* InGaWO₆ (P-42₁m, #113): mBEEF mh* (harmonic average over directions) 1.963 m_e
* Mg₂VI₆ (P-31m, #162), isolated sheet, 1 layer thick: r²SCAN+D3(BJ) (remark: doubtful) mh* (harmonic average over directions) 3.002 m_e